Computed values

formula & system & functional & remark & Maxwellian electron-impact ionization rate coefficient at T$_{e}$ = 2 eV [m³/s] & Maxwellian electron-impact ionization rate coefficient at T$_{e}$ = 3 eV [m³/s] & Maxwellian electron-impact ionization rate coefficient at T$_{e}$ = 5 eV [m³/s] & Maxwellian electron-impact ionization rate coefficient at T$_{e}$ = 10 eV [m³/s] \\
\hline
gaseous CrO2(OEt)2 & name: diethoxodioxochromium & binary-encounter-Bethe (BEB) theory on Hartree-Fock orbitals with an ωB97M-V threshold & not checked against measurements; its ionization threshold is unsure & 1.4e-16 & 1.6e-15 & 1.4e-14 & 9.3e-14 \\
gaseous SiH3(NSi2H6) & name: trisilylamine (TSA) & binary-encounter-Bethe (BEB) theory on G0W0 levels//ωB97X-D3(BJ) & not checked against measurements & 2.8e-16 & 2.8e-15 & 2e-14 & 1.1e-13 \\
gaseous WCp(NO) & name: (cyclopentadienyl)(nitrosyl)tungsten & binary-encounter-Bethe (BEB) theory on G0W0 levels//ωB97X-D3(BJ) & not checked against measurements; a ground state's spin is unsure; spin-contaminated & 1.9e-15 & 9.7e-15 & 4.4e-14 & 1.8e-13 \\
gaseous BMe2(NH2) & name: aminodimethylborane & binary-encounter-Bethe (BEB) theory on G0W0 levels//ωB97X-D3(BJ) & not checked against measurements & 1.8e-16 & 1.8e-15 & 1.3e-14 & 7.5e-14 \\
gaseous MoO2(NEt2) & name: (diethylamido)dioxomolybdenum & binary-encounter-Bethe (BEB) theory on G0W0 levels//ωB97X-D3(BJ) & not checked against measurements & 4.8e-16 & 3.9e-15 & 2.6e-14 & 1.4e-13 \\
gaseous MnH & name: manganese monohydride & binary-encounter-Bethe (BEB) theory on G0W0 levels//ωB97X-D3(BJ) & not checked against measurements; a ground state's spin is unsure & 7.2e-16 & 3.4e-15 & 1.4e-14 & 5e-14 \\
gaseous HfCl3(OMe) & name: trichloro(methoxo)hafnium & binary-encounter-Bethe (BEB) theory on G0W0 levels//ωB97X-D3(BJ) & not checked against measurements & 2.9e-16 & 3e-15 & 2.3e-14 & 1.3e-13 \\
gaseous SnMe3(OMe) & name: methoxotrimethyltin & binary-encounter-Bethe (BEB) theory on G0W0 levels//ωB97X-D3(BJ) & not checked against measurements & 4.3e-16 & 3.6e-15 & 2.4e-14 & 1.3e-13 \\